Computed values

formula	symmetry	theory	E_form [eV per atom]	experiment
orthorhombic LiSbO3	Pnna	r²SCAN	-1.85	-
orthorhombic GaOCl	Pca2_1	HSE06+D3	-1.70	-
orthorhombic ScTe2	Immm	r²SCAN	-1.12	-
α-MoO3	Pnma	r2SCAN+D4	-2.07	formation enthalpy -756.1 kJ/mol (298 K)
WMoO6	Fm-3m	r2SCAN+U	-1.97	-
rhombohedral ZrPb2Ba2O6	R-3	r²SCAN	-2.51	-
TiMo4Al3	Im-3m	r²SCAN	0.00	-
tetragonal Mn3NiN4	I4/mmm	r²SCAN	-0.37	-